First-principles data

We ran PBE on TiBi2S6 (Fdd2, No. 43) (biaxially strained by +1.5% in the (001) plane, cell otherwise fixed) and found that its energy relative to the unstrained cell is 0.705 meV/atom and its mean in-plane stress, positive in tension is 0.206 GPa.